crystal  space group  theory  result
CuAuSn2Se4  No. 42  r2SCAN+rVV10  mean Bader effective charge QB of Cu 0.50 e; mean Bader effective charge QB of Au -0.06 e; mean Bader effective charge QB of Sn 1.02 e; mean Bader effective charge QB of Se -0.62 e
Ca2RhPuO6  No. 14  r2SCAN+U  mean Bader effective charge QB of Ca 1.60 e; mean Bader effective charge QB of Rh 1.43 e; mean Bader effective charge QB of Pu 2.48 e; mean Bader effective charge QB of O -1.18 e
LiHgInBr4  No. 12  r2SCAN+rVV10  mean Bader effective charge QB of Li 0.90 e; mean Bader effective charge QB of Hg 0.02 e; mean Bader effective charge QB of In 1.46 e; mean Bader effective charge QB of Br -0.60 e
Nb2Pd4Pt  C2/m  r²SCAN  mean Bader effective charge QB of Nb 1.46 e; mean Bader effective charge QB of Pd -0.52 e; mean Bader effective charge QB of Pt -0.85 e